First-principles data

1. gas-phase cleavage of the parent ion SiHClBrI⁺ into the fragment ion SiClBrI⁺ and atomic H: ωB97M-V//ωB97X-D3(BJ) (remark: not checked against measurements) dissociation energy at 0 K 1.49 eV
2. Pt⁺ + O dissociation channel of isolated PtO⁺: ωB97M-V//ωB97X-D3(BJ) (remark: not checked against measurements; unsure, as CCSD(T) disagrees; includes a large, rough spin-orbit shift; may be wrong, to judge by measurements) dissociation energy at 0 K 2.70 eV